First-principles data

α-cristobalite SiO$_{2}$(101) surface with 4.9 single silanol groups per nm², band of the Si-O stretch of OH bonded to Si (mixed with the motion of the slab's own bonds; the higher in wavenumber of 2 such; 2 modes per cell) at the reacting site before the step O-HfCl3* + HCOOH → O-HfCl2(O2CH)* + HCl (earlier: HfCl4 binds at O-H and loses Cl as HCl), supercell cross-section 1.6 nm²
functional: PBEsol
remark: not checked against measurements
IR intensity per cell from the dynamic dipole normal to the surface: 4.5 km/mol